Calculated properties

Within r²SCAN+D3(BJ)-ATM, Zn2SiO4-III (Pnma) (+1% biaxial strain in the (010) plane) is found to have a calculated band gap of 3.36 eV. Experimentally, unstrained Zn2SiO4 (willemite, R-3) has a band gap of 5.4 eV.

Within DFT-HSE06, Ca<sub>4</sub>MgTe<sub>5</sub> (#166) is found to have a calculated band gap of 2.35 eV.

Pb3GeO6 (R-3) (on the lattice of Pb3SnO6) was studied in M11, where its calculated band gap equals 4.97 eV.

Within DFT-r2SCAN, La<sub>3</sub>Sb<sub>4</sub>Sc<sub>4</sub>Y (#107) is found to have a calculated band gap of 0.00 eV.